{"formula": "LiSr2Fe2N3", "sg": "C2/c", "xc": "r2SCAN and HSE06", "low-frequency dielectric constant": 14.2}
{"formula": "MgRhAsO6", "sg": "P-31c", "xc": "PBEsol+U", "low-frequency dielectric constant": 50.1}
{"formula": "langasite-type NbGa3Ba3Si2O14", "xc": "r2SCAN", "low-frequency dielectric constant": 12.6}
{"formula": "ordered Cd0.5Zn0.5Te", "sg": "P3m1", "xc": "r2SCAN and r2SCAN+rVV10", "low-frequency dielectric constant": 10.2}
{"formula": "augelite Al2PO7H3", "xc": "r2SCAN", "low-frequency dielectric constant": 5.6}
{"formula": "ZnBaTe2O7", "sg": "Ama2", "xc": "r2SCAN", "low-frequency dielectric constant": 14.5}
{"formula": "Bi2Al4O9", "sg": "Pbam", "xc": "r2SCAN", "low-frequency dielectric constant": 12.7}
{"formula": "Pb3FeF9·H2O", "sg": "P-1", "xc": "r2SCAN+U and HSE06", "low-frequency dielectric constant": 27.3}
{"formula": "GaRh2Ta2Sb", "sg": "I-42d", "xc": "r2SCAN", "low-frequency dielectric constant": 26.4}
{"formula": "InSbS4", "sg": "Imma", "xc": "r2SCAN", "low-frequency dielectric constant": 13.1}
{"formula": "Ba2NBr", "sg": "R-3m", "xc": "r2SCAN and r2SCAN+rVV10", "low-frequency dielectric constant": 32.1}
{"formula": "IrCuF6", "sg": "P-1", "xc": "PBEsol+U", "low-frequency dielectric constant": 6.4}
{"formula": "MnZn4Te4Se", "sg": "I-4", "xc": "r2SCAN+rVV10 and PBEsol+U", "low-frequency dielectric constant": 10.9}
{"formula": "Y4CaS7", "sg": "Cm", "xc": "r2SCAN", "low-frequency dielectric constant": 21.8}
{"formula": "Ge(SO4)2", "sg": "R3", "xc": "r2SCAN", "low-frequency dielectric constant": 6.9}
{"formula": "PbMo2O11Se2", "sg": "P-1", "xc": "r2SCAN and r2SCAN+rVV10", "low-frequency dielectric constant": 17.9}
{"formula": "Fe(C4H4N8)(SCN)2·2H2O", "sg": "P-1", "xc": "r2SCAN and r2SCAN+rVV10", "low-frequency dielectric constant": 6.1}
{"formula": "ZnCaSrAs2", "sg": "Cmc21", "xc": "r2SCAN and r2SCAN+rVV10", "low-frequency dielectric constant": 16.0}
{"formula": "Ca3As2", "sg": "P-3m1", "xc": "r2SCAN and r2SCAN+rVV10", "low-frequency dielectric constant": 14.6}
{"formula": "Cs2Hg3I8·H2O", "sg": "Cm", "xc": "r2SCAN and r2SCAN+rVV10", "low-frequency dielectric constant": 9.1}
{"formula": "In3MnO6", "sg": "R-3", "xc": "r2SCAN+U and HSE06", "low-frequency dielectric constant": 12.4}
{"formula": "ZnCu2GeTe2S2", "sg": "C2", "xc": "r2SCAN", "low-frequency dielectric constant": 14.3}
{"formula": "Sr3Si2As4", "sg": "C2/c", "xc": "r2SCAN and r2SCAN+rVV10", "low-frequency dielectric constant": 14.4}
{"formula": "HgPb2O2Cl2", "sg": "C2/m", "xc": "r2SCAN and r2SCAN+rVV10", "low-frequency dielectric constant": 28.0}